Computed values

We ran r2SCAN on monoclinic P21/c HfO2 with 3.12% cation-site Mg doping and 1.56% of O sites vacant for charge compensation (clamped to the polar phase's (111) plane at 0% biaxial strain, in its own lowest orientation, one quasi-random Hf31MgO63 cell) (remark: not checked against measurements) and found that its average clamped static dielectric constant is 25.6, its out-of-plane static dielectric constant at constant strain, long axis about 55° and twofold axis about 55° off the film normal, the normal lying in its acute angle is 20.5, its ε∞ (mean) is 4.47, its smallest principal component of the clamped static dielectric tensor is 15.4, its middle principal static relative permittivity at fixed strain is 22.5 and its highest principal static relative permittivity at constant strain is 39.0.
When tetragonal (P42/nmc) HfO2 doped with 6.25 at.% Ce (cation basis) (clamped to the polar phase's (111) plane at +2% biaxial strain, in its own lowest orientation, one quasi-random Hf30Ce2O64 cell) is calculated with PBEsol (remark: the same calculation in r2SCAN+rVV10 missed its lab check; the tetragonal cell is distorted, and is tetragonal only on average), the average clamped static dielectric constant is 26.9, the clamped out-of-plane static dielectric constant, with the fourfold axis tilted about 55° from the normal is 25.7, the smallest principal component of the clamped static dielectric tensor is 20.4, the middle principal static relative permittivity at fixed strain is 29.2 and the highest principal static relative permittivity at constant strain is 31.2.
When polar orthorhombic (Pca21) ZrO2 with Be on 3.12% of the cation sites and compensating vacancies on 1.56% of the O sites ((001) film at +2% biaxial strain, one quasi-random Zr31BeO63 cell) is calculated with r2SCAN (remark: not checked against measurements), the average clamped static dielectric constant is 29.5, the clamped out-of-plane dielectric constant of the film (static) is 32.8, the ε∞ (mean) is 4.91, the static dielectric constant along the long a axis at fixed strain is 22.6, the εb at fixed strain (static) is 33.0 and the static relative permittivity εr along the polar c-axis at constant strain is 32.8.
We ran HSE06 on polar orthorhombic (Pca21) Hf0.5Zr0.5O2 with Te on 12.5% of the cation sites (stress-free, one quasi-random Hf14Zr14Te4O64 cell) and found that its average clamped static dielectric constant is 32.7, its static dielectric constant along the long a axis at fixed strain is 42.7, its εb at fixed strain (static) is 28.2 and its static relative permittivity εr along the polar c-axis at constant strain is 27.0.
When polar orthorhombic (Pca21) ZrO2 with Gd on 6.25% of the cation sites, Ce on 3.12% of the cation sites and compensating vacancies on 1.56% of the O sites (stress-free, one quasi-random Zr29Gd2CeO63 cell) is calculated with r2SCAN, the average clamped static dielectric constant is 27.1, the static dielectric constant along the long a axis at fixed strain is 22.5, the εb at fixed strain (static) is 28.4 and the static relative permittivity εr along the polar c-axis at constant strain is 30.4.
When monoclinic P21/c ZrO2 with 6.25% cation-site Sc doping and 1.56% of O sites vacant for charge compensation (clamped to the polar phase's (001) plane at 0% biaxial strain, in its own lowest orientation, one quasi-random Zr30Sc2O63 cell) is calculated with PBEsol (remark: not checked against measurements), the average clamped static dielectric constant is 20.2, the strain-clamped static relative permittivity normal to the film, longest cell axis out of plane and unique twofold axis in plane is 17.1, the ε∞ (mean) is 5.27, the smallest principal component of the clamped static dielectric tensor is 16.8, the middle principal static relative permittivity at fixed strain is 21.6 and the highest principal static relative permittivity at constant strain is 22.2.
When O-deficient t-ZrO2 (P42/nmc) with 3.12% of O sites vacant and uncompensated (clamped to the polar phase's (001) plane at -2% biaxial strain, in its own lowest orientation, Zr32O62 cell) is calculated with LDA (remark: the same calculation in r2SCAN+rVV10 missed its lab check), the average clamped static dielectric constant is 36.6, the static κ normal to the film at fixed strain, in-plane fourfold axis is 47.1, the smallest principal component of the clamped static dielectric tensor is 20.5, the middle principal static relative permittivity at fixed strain is 42.0 and the highest principal static relative permittivity at constant strain is 47.3.
We ran LDA on Hf0.5Zr0.5O2:Y,Gd (P21/c monoclinic), Y on 3.12% and Gd on 3.12% of cation sites, compensating vacancies on 1.56% of O sites (stress-free, one quasi-random Hf15Zr15YGdO63 cell) and found that its average clamped static dielectric constant is 18.1, its smallest principal component of the clamped static dielectric tensor is 15.3, its middle principal static relative permittivity at fixed strain is 18.7 and its highest principal static relative permittivity at constant strain is 20.4.
We ran r2SCAN on polar orthorhombic (Pca21) Hf0.5Zr0.5O2 with Mg on 6.25% of the cation sites and compensating vacancies on 3.12% of the O sites ((001) film at 0% biaxial strain, one quasi-random Hf15Zr15Mg2O62 cell) (remark: not checked against measurements) and found that its average clamped static dielectric constant is 23.7, its clamped out-of-plane dielectric constant of the film (static) is 26.4, its ε∞ (mean) is 4.73, its static dielectric constant along the long a axis at fixed strain is 20.1, its εb at fixed strain (static) is 24.6 and its static relative permittivity εr along the polar c-axis at constant strain is 26.4.
When monoclinic (P21/c) HfO2 with Al on 6.25% of the cation sites and P on 6.25% of the cation sites (stress-free, one quasi-random Hf28Al2P2O64 cell) is calculated with LDA, the average clamped static dielectric constant is 16.5, the smallest principal component of the clamped static dielectric tensor is 14.1, the middle principal static relative permittivity at fixed strain is 16.5 and the highest principal static relative permittivity at constant strain is 18.8.
We ran PBEsol on anatase TiO2 with 2 B for Ti and 1 O vacancy in 12 formula units (lowest arrangement found, stress-free, space group P1, the ideal anatase cell's axes a ≤ b, single domain at 0 K and fixed strain) (remark: the same calculation in r2SCAN+rVV10 missed its lab check; the cell is polar, so this may be a frozen ferroelectric's response) and found that its average total (electronic + ionic) dielectric constant is 31.7, its static relative permittivity along the a axis is 36.4, its b-axis static k value is 37.1 and its c-axis static κ is 21.7.
When Ti-doped m-HfO2 (P21/c), 6.25 cat% Ti (clamped to the polar phase's (111) plane at +2% biaxial strain, in its own lowest orientation, one quasi-random Hf30Ti2O64 cell) is calculated with r2SCAN (remark: not checked against measurements), the average clamped static dielectric constant is 20.2, the static εzz at fixed strain, z along the film normal, the long axis at about 55° and the twofold axis at about 55° to z, and z within the obtuse angle is 21.3, the ε∞ (mean) is 4.82, the smallest principal component of the clamped static dielectric tensor is 15.9, the middle principal static relative permittivity at fixed strain is 21.8 and the highest principal static relative permittivity at constant strain is 22.7.